DFT results

Within r²SCAN shifted to the HSE06 gap, MgV4S8 (P-1) is found to have an index of refraction at 589 nm for light polarized 51° from the c-axis of 2.92, a refractive index at 589 nm in a direction 37° from the a axis of 3.95 and a refractive index n at 11° from [010] (λ = 589 nm) of 4.16.